DFT results

Task: estimate the r²SCAN shifted to the HSE06 gap result for ordered LiHf0.5Ti0.5PtGa [P-4m2, No. 115].
Answer: calculated absorption threshold measured from the band-gap energy 0.40 eV, threshold energy for direct absorption of 10 per micrometer 2.24 eV, 589 nm absorption coefficient due to k-conserving transitions 0.77 per μm and ideal PCE at 0.5 μm absorber thickness (direct transitions only) 16.4 %

Task: estimate the r²SCAN shifted to the HSE06 gap+SOC result for Cs2PbICl3 [I4mm, No. 107].
Answer: calculated absorption threshold measured from the band-gap energy 0.00 eV, threshold energy for direct absorption of 10 per micrometer 3.64 eV, 589 nm absorption coefficient due to k-conserving transitions 0.00 per μm and ideal PCE at 0.5 μm absorber thickness (direct transitions only) 15.1 %

Q: What does r²SCAN+U shifted to the HSE06 gap give for GaMoO4 [I4_1md, No. 109]?
A: The calculated absorption threshold measured from the band-gap energy is 0.15 eV, the threshold energy for direct absorption of 10 per micrometer is 3.50 eV, the 589 nm absorption coefficient due to k-conserving transitions is 0.00 per μm and the ideal PCE at 0.5 μm absorber thickness (direct transitions only) is 11.8 %.

Task: estimate the r²SCAN+rVV10 shifted to the HSE06 gap result for RbDyMgTe3 [Cmcm, No. 63] (remark: 4f levels left out).
Answer: calculated absorption threshold measured from the band-gap energy 0.16 eV, threshold energy for direct absorption of 10 per micrometer 2.99 eV, 589 nm absorption coefficient due to k-conserving transitions 0.00 per μm and ideal PCE at 0.5 μm absorber thickness (direct transitions only) 11.8 %

Q: What does r²SCAN+rVV10 shifted to the HSE06 gap give for Tl2InGaI4 [P2/m]?
A: The calculated absorption threshold measured from the band-gap energy is 0.40 eV, the threshold energy for direct absorption of 10 per micrometer is 2.92 eV, the 589 nm absorption coefficient due to k-conserving transitions is 0.84 per μm and the ideal PCE at 0.5 μm absorber thickness (direct transitions only) is 17.8 %.

Task: estimate the r²SCAN+rVV10 shifted to the HSE06 gap result for Na2NpI6 [R-3, No. 148].
Answer: calculated absorption threshold measured from the band-gap energy 0.11 eV, threshold energy for direct absorption of 10 per micrometer 2.62 eV, 589 nm absorption coefficient due to k-conserving transitions 0.00 per μm and ideal PCE at 0.5 μm absorber thickness (direct transitions only) 13.4 %

Q: What does r²SCAN+U shifted to the HSE06 gap give for CoInGaO4 [Imma, No. 74]?
A: The calculated absorption threshold measured from the band-gap energy is 1.22 eV, the threshold energy for direct absorption of 10 per micrometer is 4.37 eV, the 589 nm absorption coefficient due to k-conserving transitions is 0.00 per μm and the ideal PCE at 0.5 μm absorber thickness (direct transitions only) is 1.9 %.

Q: What does r²SCAN+rVV10 shifted to the HSE06 gap give for Sr2ErPaBi4 [P2/m] (remark: 4f levels left out)?
A: The calculated absorption threshold measured from the band-gap energy is 0.10 eV, the threshold energy for direct absorption of 10 per micrometer is 1.06 eV, the 589 nm absorption coefficient due to k-conserving transitions is 44 per μm and the ideal PCE at 0.5 μm absorber thickness (direct transitions only) is 10.3 %.

Q: What does r²SCAN+U shifted to the HSE06 gap give for Cr2O5 [P2_12_12_1, No. 19]?
A: The calculated absorption threshold measured from the band-gap energy is 0.19 eV, the threshold energy for direct absorption of 10 per micrometer is 2.00 eV and the ideal PCE at 0.5 μm absorber thickness (direct transitions only) is 21.4 %.

Q: What does r²SCAN+rVV10 shifted to the HSE06 gap give for C19H15ClN2O [P-1, No. 2]?
A: The calculated absorption threshold measured from the band-gap energy is 0.01 eV, the threshold energy for direct absorption of 10 per micrometer is 3.04 eV, the 589 nm absorption coefficient due to k-conserving transitions is 0.00 per μm and the ideal PCE at 0.5 μm absorber thickness (direct transitions only) is 3.3 %.

Q: What does r²SCAN shifted to the HSE06 gap give for RbPdF5 [Imma, No. 74]?
A: The calculated absorption threshold measured from the band-gap energy is 0.78 eV, the threshold energy for direct absorption of 10 per micrometer is 2.96 eV, the 589 nm absorption coefficient due to k-conserving transitions is 0.00 per μm and the ideal PCE at 0.5 μm absorber thickness (direct transitions only) is 8.8 %.

Task: estimate the r²SCAN shifted to the HSE06 gap+SOC result for Ba3Sc2Bi4 [C2/m, No. 12].
Answer: calculated absorption threshold measured from the band-gap energy 0.36 eV, threshold energy for direct absorption of 10 per micrometer 1.13 eV, 589 nm absorption coefficient due to k-conserving transitions 26 per μm and ideal PCE at 0.5 μm absorber thickness (direct transitions only) 9.5 %

Task: estimate the r²SCAN+rVV10 shifted to the HSE06 gap result for PbAt2 [R-3m, No. 166].
Answer: calculated absorption threshold measured from the band-gap energy 0.37 eV, threshold energy for direct absorption of 10 per micrometer 2.97 eV, 589 nm absorption coefficient due to k-conserving transitions 0.00 per μm and ideal PCE at 0.5 μm absorber thickness (direct transitions only) 13.4 %

Q: What does r²SCAN+rVV10 shifted to the HSE06 gap give for Tl2CuSnS4 [I-4]?
A: The calculated absorption threshold measured from the band-gap energy is 0.12 eV, the threshold energy for direct absorption of 10 per micrometer is 1.27 eV, the 589 nm absorption coefficient due to k-conserving transitions is 15 per μm and the ideal PCE at 0.5 μm absorber thickness (direct transitions only) is 29.0 %.

Task: estimate the r²SCAN shifted to the HSE06 gap result for Ca2BiH [P4/nmm, No. 129].
Answer: calculated absorption threshold measured from the band-gap energy 1.10 eV, threshold energy for direct absorption of 10 per micrometer 2.46 eV, 589 nm absorption coefficient due to k-conserving transitions 5.0 per μm and ideal PCE at 0.5 μm absorber thickness (direct transitions only) 8.3 %

Task: estimate the r²SCAN shifted to the HSE06 gap result for BiIn2RuO8 [Cmmm].
Answer: calculated absorption threshold measured from the band-gap energy 0.32 eV, threshold energy for direct absorption of 10 per micrometer 2.48 eV, 589 nm absorption coefficient due to k-conserving transitions 2.5 per μm and ideal PCE at 0.5 μm absorber thickness (direct transitions only) 22.0 %

Q: What does r²SCAN shifted to the HSE06 gap give for NaNpTe2O8 [P-1, No. 2]?
A: The calculated absorption threshold measured from the band-gap energy is 0.19 eV, the threshold energy for direct absorption of 10 per micrometer is 2.84 eV, the 589 nm absorption coefficient due to k-conserving transitions is 0.00 per μm and the ideal PCE at 0.5 μm absorber thickness (direct transitions only) is 11.8 %.

Task: estimate the r²SCAN+rVV10 shifted to the HSE06 gap result for RbLaHgSe3 [Cmcm, No. 63].
Answer: calculated absorption threshold measured from the band-gap energy 0.05 eV, threshold energy for direct absorption of 10 per micrometer 3.30 eV, 589 nm absorption coefficient due to k-conserving transitions 0.00 per μm and ideal PCE at 0.5 μm absorber thickness (direct transitions only) 16.0 %

Task: estimate the r²SCAN shifted to the HSE06 gap result for RaHg2F8 [I422].
Answer: calculated absorption threshold measured from the band-gap energy 0.03 eV, threshold energy for direct absorption of 10 per micrometer 2.39 eV, 589 nm absorption coefficient due to k-conserving transitions 0.00 per μm and ideal PCE at 0.5 μm absorber thickness (direct transitions only) 3.0 %

Q: What does r²SCAN+rVV10 shifted to the HSE06 gap give for Na3CePu3S8 [R-3m, No. 166]?
A: The calculated absorption threshold measured from the band-gap energy is 0.06 eV, the threshold energy for direct absorption of 10 per micrometer is 1.53 eV, the 589 nm absorption coefficient due to k-conserving transitions is 8.4 per μm and the ideal PCE at 0.5 μm absorber thickness (direct transitions only) is 31.4 %.

Task: estimate the r²SCAN shifted to the HSE06 gap result for Rh2UO6 [P4_2/mnm, No. 136].
Answer: calculated absorption threshold measured from the band-gap energy 0.19 eV, threshold energy for direct absorption of 10 per micrometer 2.57 eV, 589 nm absorption coefficient due to k-conserving transitions 0.00 per μm and ideal PCE at 0.5 μm absorber thickness (direct transitions only) 15.7 %

Q: What does r²SCAN shifted to the HSE06 gap give for Cs2BaCu2H6 [C2/m, No. 12]?
A: The calculated absorption threshold measured from the band-gap energy is 0.28 eV, the threshold energy for direct absorption of 10 per micrometer is 3.42 eV, the 589 nm absorption coefficient due to k-conserving transitions is 0.00 per μm and the ideal PCE at 0.5 μm absorber thickness (direct transitions only) is 10.5 %.

Q: What does r²SCAN+rVV10 shifted to the HSE06 gap give for In3AsSe3 [Pmn2_1, No. 31]?
A: The calculated absorption threshold measured from the band-gap energy is 0.45 eV, the threshold energy for direct absorption of 10 per micrometer is 2.69 eV, the 589 nm absorption coefficient due to k-conserving transitions is 5.5 per μm and the ideal PCE at 0.5 μm absorber thickness (direct transitions only) is 22.7 %.

Q: What does r²SCAN shifted to the HSE06 gap give for TlAgCu2F8 [I422, No. 97]?
A: The calculated absorption threshold measured from the band-gap energy is 0.28 eV, the threshold energy for direct absorption of 10 per micrometer is 2.67 eV, the 589 nm absorption coefficient due to k-conserving transitions is 0.00 per μm and the ideal PCE at 0.5 μm absorber thickness (direct transitions only) is 9.0 %.